* monoclinic HfTiO4 (hafnium titanate) in P21/m, monoclinic, (0 1 0) surface plane, film thickness 3.8 Å: PBEsol mean nearest-neighbour distance 1.851 Å, height difference between the highest and lowest nuclei in the film 2.428 Å, minimum nearest-neighbour distance 1.801 Å
* niobium iron antimonide half-Heusler(1 1 0), film thickness 8.3 Å: r2SCAN mean nearest-neighbour distance 2.435 Å, height difference between the highest and lowest nuclei in the film 6.681 Å, minimum nearest-neighbour distance 2.333 Å
* tetragonal InGa2P2Sb(1 0 0) in I-4m2, tetragonal, film thickness 4.1 Å: PBEsol mean nearest-neighbour distance 2.399 Å, height difference between the highest and lowest nuclei in the film 4.081 Å, minimum nearest-neighbour distance 2.285 Å
* cubic MnAu2Al(1 1 0) in Fm-3m, cubic, film thickness 6.8 Å: PBE mean nearest-neighbour distance 2.756 Å, height difference between the highest and lowest nuclei in the film 4.721 Å, minimum nearest-neighbour distance 2.739 Å
* BaPbSn2O6 in I-42m, (100) surface, 8.8 Å film: PBE mean nearest-neighbour distance 2.154 Å, height difference between the highest and lowest nuclei in the film 8.122 Å, minimum nearest-neighbour distance 1.969 Å
* L12 Ni3Fe(1 1 1), film thickness 4.1 Å: PBE mean nearest-neighbour distance 2.421 Å, height difference between the highest and lowest nuclei in the film 1.983 Å, minimum nearest-neighbour distance 2.421 Å
* ZrTiNbN3 in Imm2, (010) surface, 6.6 Å film: r2SCAN mean nearest-neighbour distance 2.122 Å, height difference between the highest and lowest nuclei in the film 4.619 Å, minimum nearest-neighbour distance 2.013 Å
* orthorhombic PdAuSn8(0 1 0) in C222, orthorhombic, film thickness 17.4 Å: PBEsol mean nearest-neighbour distance 2.772 Å, height difference between the highest and lowest nuclei in the film 14.29 Å, minimum nearest-neighbour distance 2.726 Å